| formula | symmetry | theory | remark | net magnetic moment μ [Bohr magnetons per atom] |
|---|---|---|---|---|
| tetragonal tristrontium tellurate (Sr3TeO6) | I41/a | HSE06 | - | 0.00 |
| cubic Be3 Mg1 | Pm-3m | GGA-PBEsol | - | 0.00 |
| orthorhombic Mg2 S4 Ti1 | Imma | rev-vdW-DF2 | - | 0.00 |
| hexagonal Nb3 O6 Sc1 | P63/mcm | HSE06 | - | 0.00 |
| monoclinic B1 Fe1 Mn1 | C2/m | r²SCAN | - | 0.00 |
| Ba4Pb3Ti4Nb4O24 | R-3m | r²SCAN | the magnetic order is undecided | 0.00 |
| Mo4Te5Se3 | Pm | r2SCAN+rVV10 | - | 0.00 |
| monoclinic Bi1 F12 Na2 Nb1 O3 Ti2 | Cc | r2SCANh | - | 0.00 |
| thiospinel CuTi2S4 | Fd-3m | r²SCAN | - | 0.11 |
| orthorhombic O7 Ti1 V2 | Pbca | r2SCAN+U | - | 0.00 |
| CsCl-type silver monofluoride | - | r2SCAN+rVV10 | - | 0.00 |
| rhombohedral Bi1 La2 Te1 | R-3m | r2SCAN+rVV10 | - | 0.00 |
| trigonal Ba1 Li3 Mg2 Sb4 Y1 | P3m1 | r²SCAN | - | 0.00 |
| trigonal Ba1 Sb2 Zn2 | P-3m1 | r²SCAN | - | 0.00 |
| monoclinic sodium niobium oxide (NaNbO3) | Pc | r²SCAN | - | 0.00 |
| Li2Mg2S3 | R-3m | r2SCAN+rVV10 | - | 0.00 |
| Y2Te3 | C2/m | rev-vdW-DF2 | - | 0.00 |
| cubic Ag1 Dy2 Ir1 | Fm-3m | r²SCAN | 4f moments left out | 0.00 |
| monoclinic Ca1 Ge1 Te2 | Pm | r2SCAN+rVV10 | - | 0.00 |
| orthorhombic Cs3 In1 Sb2 | Immm | r2SCAN+rVV10 | - | 0.00 |
| orthorhombic I2 Mg1 N2 Zn3 | Pbca | r2SCAN+rVV10 | - | 0.00 |
| trigonal Ge2 Rh3 | P-3m1 | GGA-PBEsol | - | 0.00 |
| tetragonal titanium nitride iodide (TiNI) | P4/nmm | r2SCAN+rVV10 | - | 0.00 |
| tetragonal N10 Nb4 Ti1 | P4/mmm | r²SCAN | the magnetic order is undecided | 0.04 |
| PtSiS | P213 | HSE06 | - | 0.00 |
| CaV3O8 | P21/m | r2SCAN+U | the magnetic order is undecided | 0.08 |
| rhombohedral tetraphosphorus triselenide (P4Se3) | R3m | r2SCAN+rVV10 | - | 0.00 |
| 2H-copper(I) aluminate | - | r2SCAN+rVV10 | - | 0.00 |
| tetragonal Be1 Cd1 Cu1 Ga1 Te4 | I-4 | r²SCAN | - | 0.00 |
| orthorhombic Ba3 Sn1 Te1 | Pnma | r²SCAN | - | 0.00 |
| tetragonal Be1 P2 Sn1 Te2 Zn2 | P-4m2 | r2SCAN+rVV10 | - | 0.00 |
| tetragonal Mn1 O5 Zn4 | I-4 | r2SCAN+U | the magnetic order is undecided | 0.50 |